At the r2SCAN+rVV10 level, Si(nPr)Cl3 adsorbed on amorphous SiO2 with 2.1 OSiMe3 and 2.1 OH per nm² (molecularly adsorbed at 0.69 per nm²) (remark: distant slab atoms move, so it may depend on the cell's size; one small patch, and a learned potential made the glass; the surface is metastable, as it has a lower form) shows a deformation energy of the surface of 0.08 eV, a deformation energy of the adsorbate of 0.01 eV, an interaction energy of the deformed adsorbate and surface of -0.74 eV and a nonlocal dispersion term of the adsorption energy of -0.52 eV.
According to r2SCAN+rVV10, RuCpEt(CO)2 adsorbed on Si(100)-(2×1), with one OH and one H on each dimer, and every OH on the same side of the row (coverage 0.85 per nm², intact) has a deformation energy of the surface of 0.11 eV, a deformation energy of the adsorbate of 0.00 eV, an interaction energy of the deformed adsorbate and surface of -0.75 eV and a nonlocal dispersion term of the adsorption energy of -0.41 eV.
According to r2SCAN+rVV10, SiH2 adsorbed on the hydroxylated monoclinic HfO2 (-111) surface (2.3 terminal OH/nm² and 2.3 bridging OH/nm²) (molecularly adsorbed at 0.76 per nm²) has a deformation energy of the surface of 0.91 eV, a deformation energy of the adsorbate of 0.10 eV, an interaction energy of the deformed adsorbate and surface of -3.66 eV, a nonlocal dispersion term of the adsorption energy of -0.18 eV, a zero-point energy change on adsorption of 0.17 eV and a highest harmonic wavenumber of the adsorbate of 2123 cm-1.
At the r2SCAN+rVV10 level, NiCp2 adsorbed on hydroxylated α-Al2O3(0001), with 15.3 bridging OH per nm² (coverage 0.73 per nm², intact) shows a deformation energy of the surface of 0.02 eV, a deformation energy of the adsorbate of 0.01 eV, an interaction energy of the deformed adsorbate and surface of -0.78 eV and a nonlocal dispersion term of the adsorption energy of -0.43 eV.